Within DD-PBE0 on HSE06 geometries, interstitial Ru in α-Al2O3 in R-3c (charge +1, spin 1/2, about Ci symmetry, nucleus: Al with 6 O at 1.82 to 1.99 Å, 3.73 Å from the atom with the most spin, mean of 2 alike) is found to have a ²⁷Al nuclear quadrupole coupling constant (NQCC) of -5.63 MHz and a ∫(ρ↑ − ρ↓) dV over the atom's Voronoi cell of 0.003 electrons.
Within hybrid DFT (HSE06), Li on Al's site next to a vacancy of N in wurtzite AlN in P63mc (charge 0, spin 1/2, about Cs symmetry, nucleus: Al with 3 N at 1.84 to 1.85 Å, with the most spin, mean of 2 alike) is found to have a ²⁷Al nuclear quadrupole coupling constant (NQCC) of 21.4 MHz, a η of 0.10, a ∫(ρ↑ − ρ↓) dV over the atom's Voronoi cell of 0.238 electrons, a spin-up minus spin-down s occupation in the atom's PAW sphere of 0.010 electrons, a p-projected spin magnetization within the atom's PAW sphere of 0.035 electrons and a N_d↑ − N_d↓ in the atom's PAW sphere of 0.008 electrons.